Computed values

Within DFT (PBEsol), CrFeMn2Sc2 (space group C2/m) (remark: doubtful) is found to have a formation energy from the elements of -0.14 eV atom⁻¹. CN5Ta5Ti (space group P3m1) was studied in DFT (PBEsol), where its calculated band-gap energy equals 0.00 eV. Within rev-vdW-DF2, Al4BaRhSi2 (space group P4/mmm) is found to have a formation energy from the elements of -0.55 eV atom⁻¹. Within MACE-MPA-0 (machine-learned potential), La3CuSnSe7 (space group P63) (+2.4% biaxial strain in the (0001) plane) is found to have an atomic volume of 27.4 Å3/atom.